Calculated properties

ωB97X-D3(BJ) predicts that the gas-phase conversion of WCl5 to W(CH3O)Cl4 via protonolysis by CH3OH with release of HCl has a r_W–O (new bond in product 1) of 1.79 Å, a W-O Mayer BO (bond formed, product 1) of 1.30, a net atomic charge of W in the first product by Hirshfeld partitioning of 0.58 e, a r_H–Cl (new bond in product 2) of 1.28 Å and a H-Cl Mayer BO (bond formed, product 2) of 0.99.
ωB97X-D3(BJ) gives gaseous WOI2 (name: diiodooxotungsten) an interatomic distance d(W-O) of 1.670 Å, a W–I distance (center to ligand) of 2.587 Å, a bond angle ∠(I–W–I) of 124 ° and a ∠I–W–O of 118 °.
PBE0-D3(BJ) gives gaseous WOCl4(py) (py: pyridine) a R(W-O), central atom-ligand of 1.671 Å, a R(W-Cl), central atom-ligand of 2.306 Å, a R(W-N), central atom-ligand of 2.463 Å, an IAO partial charge of the central W atom of 1.54 e and a Bader charge of the central W atom of 2.73 e.
ωB97X-D3(BJ) gives the gas-phase reaction WF6 + Si(OH)(NH2)3 → W(OSi(NH2)3)F5 + HF (second reactant: a molecular model of a silanol on nitride; surface modeled: silicon nitride) a r_W–O (new bond in product 1) of 1.80 Å, a W-O Mayer BO (bond formed, product 1) of 1.36, a net atomic charge of W in the first product by Hirshfeld partitioning of 0.95 e, a r_H–F (new bond in product 2) of 0.93 Å and a H-F Mayer BO (bond formed, product 2) of 0.97.
ωB97X-D3(BJ) gives gaseous WOCl (name: chlorooxotungsten) an interatomic distance d(W-O) of 1.686 Å, an interatomic distance d(W-Cl) of 2.300 Å and a ∠Cl–W–O of 140 °.
ωB97X-D3(BJ) gives gaseous WO(NH2)2⁺ (doublet, cation of: diamidooxotungsten) an interatomic distance d(W-O) of 1.662 Å, a W–N distance (center to ligand) of 1.899 Å, a bond angle ∠(N–W–N) of 129 ° and a ∠N–W–O of 116 °.
B3LYP-D4/C-PCM gives the first transition state of W-O bond breaking in the wet etching of WO3 by aqueous H2PO4⁻ (cluster model WO2(OH)-OWO2OH) (3 further explicit waters, etchant at 1 mol/L, a path on which the metal first binds the new group; at this point: W-O forms and H transfer) a distance between the central W and the leaving O of 1.878 Å, an absolute value of the imaginary frequency of 58 cm-1, a length of the partially formed W-O bond of 2.965 Å and an angle θ between the incipient bond and the bond to the leaving group (LG) of 74 °.
ωB97X-D3(BJ) predicts that gaseous WO2Cl⁻ (singlet, anion of: chlorodioxotungsten) has a W–O distance (center to ligand) of 1.725 Å, an interatomic distance d(W-Cl) of 2.332 Å, a ∠Cl–W–O of 123 ° and a bond angle ∠(O–W–O) of 114 °.
ωB97X-D3(BJ) predicts that gaseous WO2H2 (name: dihydridodioxotungsten) has a W–O distance (center to ligand) of 1.688 Å, a W–H distance (center to ligand) of 1.731 Å, a bond angle ∠(H–W–H) of 118 °, a ∠H–W–O of 107 ° and a bond angle ∠(O–W–O) of 109 °.
ωB97X-D3(BJ) gives gaseous W(O)H⁻ (triplet, anion of: hydridooxotungsten) an interatomic distance d(W-O) of 1.707 Å, an interatomic distance d(W-H) of 1.793 Å and a ∠H–W–O of 123 °.
B3LYP-D4/C-PCM predicts that the first transition state in the aqueous cleavage of the W-O bond of WO2(OH)-OWO2OH (a cluster model of WO3) by acetic acid (3 further explicit waters, etchant at 1 mol/L, a path on which the metal first binds the new group; at this point: W-O forms) has a distance between the central W and the leaving O of 1.993 Å, an absolute value of the imaginary frequency of 95 cm-1, a length of the partially formed W-O bond of 3.242 Å and an angle θ between the incipient bond and the bond to the leaving group (LG) of 74 °.